Calculated properties

| crystal | symmetry | functional | remark | result |
|---|---|---|---|---|
| InGa4AlN6 | #156 | PET-MAD-S 1.6 (machine-learned potential) | - | lowest zone-center optical phonon frequency (negative if imaginary) 64.18 cm⁻¹ |
| ordered Ge0.375Si0.625 | #38 | GFN1-xTB (tight binding) | without LO-TO splitting | top zone-centre optical mode 436 cm⁻¹ |